As measured, ErMn2O5 (Pbam) has a density of 6.81 g/cm³ (X-ray). the erbium manganese oxide ErMn2O5 (space group Pbam) was studied in r2SCAN+U, where its shear elastic modulus equals 93.6 GPa, its Young's modulus of elasticity equals 239 GPa, its transverse contraction ratio equals 0.28, its ρ equals 6.90 g/cm3, its bulk modulus B equals 173 GPa and its universal anisotropy factor AU equals 0.37.
Within r2SCAN, Ti4NbMn (space group C2/m) is found to have a shear elastic modulus of 56.5 GPa, a Young's modulus of elasticity of 150 GPa, a transverse contraction ratio of 0.33, a ρ of 5.92 g/cm3, a bulk modulus B of 144 GPa and a universal anisotropy factor AU of 0.28.
the barium antimonide Ba11Sb10 (space group Immm) was studied in r2SCAN+rVV10, where its shear elastic modulus equals 19.0 GPa, its Young's modulus of elasticity equals 47.5 GPa, its transverse contraction ratio equals 0.25, its ρ equals 5.50 g/cm3, its bulk modulus B equals 31.1 GPa and its universal anisotropy factor AU equals 0.24.
Within r2SCAN, the strontium titanium iridium oxide Sr4Ti3IrO12 (space group P4/m) is found to have a shear elastic modulus of 96.1 GPa, a Young's modulus of elasticity of 246 GPa, a transverse contraction ratio of 0.28, a ρ of 6.09 g/cm3, a bulk modulus B of 188 GPa and a universal anisotropy factor AU of 0.28.
ordered Mg0.8Cd0.2Te (space group P3m1) was studied in r2SCAN+rVV10, where its shear elastic modulus equals 12.8 GPa, its Young's modulus of elasticity equals 34.5 GPa, its transverse contraction ratio equals 0.35, its ρ equals 4.18 g/cm3, its bulk modulus B equals 39.2 GPa and its universal anisotropy factor AU equals 0.20.
the Mg-Nb-Ir compound Mg2Nb2Ir3 (space group R-3m) was studied in r2SCAN, where its shear elastic modulus equals 68.0 GPa, its Young's modulus of elasticity equals 177 GPa, its transverse contraction ratio equals 0.30, its ρ equals 10.9 g/cm3, its bulk modulus B equals 143 GPa and its universal anisotropy factor AU equals 0.41.
Within r2SCAN, ScRuIn (space group I4mm) is found to have a shear elastic modulus of 68.4 GPa, a Young's modulus of elasticity of 174 GPa, a transverse contraction ratio of 0.27, a ρ of 7.99 g/cm3, a bulk modulus B of 123 GPa and a universal anisotropy factor AU of 0.74.
the calcium gallium rhodium oxide Ca2GaRhO6 (space group P21/c) was studied in r2SCAN, where its shear elastic modulus equals 77.8 GPa, its Young's modulus of elasticity equals 203 GPa, its transverse contraction ratio equals 0.31, its ρ equals 5.22 g/cm3, its bulk modulus B equals 177 GPa and its universal anisotropy factor AU equals 0.10.
Within r2SCAN, the Ti-Nb-Mo compound TiNb2Mo5 (space group I4/mmm) is found to have a shear elastic modulus of 74.2 GPa, a Young's modulus of elasticity of 201 GPa, a transverse contraction ratio of 0.35, a ρ of 9.19 g/cm3, a bulk modulus B of 228 GPa and a universal anisotropy factor AU of 0.80.
the Pd-Zn-Al compound Pd2Zn3Al2 (space group C2/m) was studied in r2SCAN, where its shear elastic modulus equals 53.9 GPa, its Young's modulus of elasticity equals 143 GPa, its transverse contraction ratio equals 0.33, its ρ equals 7.76 g/cm3, its bulk modulus B equals 137 GPa and its universal anisotropy factor AU equals 3.3.
Within r2SCAN+rVV10, Ge2P2S6 (space group Pc) is found to have a shear elastic modulus of 12.1 GPa, a Young's modulus of elasticity of 29.6 GPa, a transverse contraction ratio of 0.22, a ρ of 2.91 g/cm3, a bulk modulus B of 15.5 GPa and a universal anisotropy factor AU of 2.3.
Within r2SCAN+rVV10, Ta2Se (space group P4/nmm) is found to have a shear elastic modulus of 48.0 GPa, a Young's modulus of elasticity of 122 GPa, a transverse contraction ratio of 0.27, a ρ of 12.9 g/cm3, a bulk modulus B of 66.7 GPa and a universal anisotropy factor AU of 2.6.